Computed values

## BaMg2As2 (space group No. 139)
sX-LDA results
calculated band gap: 0.84 eV

## Sn5PbSiO8 (space group No. 44)
r²SCAN results
mean electron effective mass: 0.49 electron masses

## Al2SSe2 (space group No. 109)
r²SCAN+D3(BJ) results
volume: 26.6 Å³ per atom

## TaZr2S5Se (space group No. 156), using the TaMo2S5Se cell parameters
HSE06+D3(BJ) results
density of states within about 0.2 eV of the Fermi level: 0.283 states/eV per atom

## VZrS3Se (space group No. 8)
r²SCAN+D3(BJ) results
density: 4.199 g/cm³
mean distance to the nearest neighbour: 2.433 Å
lattice constant a: 13.13 Å
lattice constant b: 3.532 Å
lattice constant c: 6.078 Å
β of the conventional cell: 117.0 °

## BaLaZnNbO6 (space group P1)
r²SCAN results
remark: doubtful
hole mass (harmonic mean over directions): 0.929 m_e

## titanium(II) oxide (TiO) (space group No. 189), biaxially strained by +3% in the (0001) plane
GFN1-xTB (tight binding) results
lowest optical phonon at the zone centre (negative if imaginary): 111.5 cm⁻¹

## Ir3Pd3Ge2Si (space group No. 174)
PET-OMAD-S (machine-learned potential) results
remark: without LO-TO splitting
highest zone-center phonon frequency: 368 cm⁻¹

## SrGa2B2N (space group No. 139), pressurized to 5 GPa
PET-OMat-S (machine-learned potential) results
remark: without LO-TO splitting
highest zone-center phonon frequency: 1324 cm⁻¹

## CaAuSi3 (space group No. 107)
HSE results
volume: 18.5 Å³ per atom

## W2Ti4C5Si (space group No. 156)
GGA-PBEsol results
calculated band gap: 0.00 eV

## Zn2SiO4 (space group Cmmm)
GGA-PBEsol results
remark: without LO-TO splitting
highest zone-center phonon frequency: 848 cm⁻¹

## CoPt2Ni (space group No. 10), biaxially strained by -1.2% in the (001) plane
HSE results
calculated band gap: 0.00 eV

## ZrW2Mo5 (space group No. 139), using the TaW2Mo5 cell parameters
LAK results
density of states within about 0.2 eV of the Fermi level: 0.485 states/eV per atom

## Ag2ZnPbS4 (space group I-4), -1.5% biaxial strain in the (001) plane
DFT-LDA results
volume: 22.0 Å³ per atom

## Na5PS (space group P4/mmm)
PET-OMat-S (machine-learned potential) results
formation energy: -0.62 eV per atom

## YMgAl4 (space group No. 216)
MACE-MPA-0 (machine-learned potential) results
bulk modulus: 72 GPa

## alpha-WSnO4, +1.5% equibiaxial strain in (001), other strain components zero
PET-OMat-S (machine-learned potential) results
energy relative to the unstrained cell: 4.001 meV/atom
mean in-plane stress, positive in tension: 2.848 GPa

## ScSI (space group No. 166)
TM results
hole mass (harmonic mean over directions): 0.760 m_e

## Au2AgZn (space group No. 123), pressurized to 6 GPa
PET-MAD-S 1.6 (machine-learned potential) results
remark: without LO-TO splitting
highest zone-center phonon frequency: 188 cm⁻¹

## Co2Cd2Ge (space group No. 164)
rMS-RPBEl results
density of states within about 0.2 eV of the Fermi level: 0.744 states/eV per atom

## cadmium selenate (CdSeO4) (space group No. 31), using the MgSeO4 cell parameters
CAM-B3LYP results
calculated smallest direct gap: 7.482 eV

## CoNi7 (space group No. 225)
GGA-PBEsol results
formation energy: 0.01 eV per atom

## CaMnSn (space group P4/nmm), on the lattice of CaRhSn
MACE-MPA-0 (machine-learned potential) results
remark: without LO-TO splitting
highest zone-center phonon frequency: 162 cm⁻¹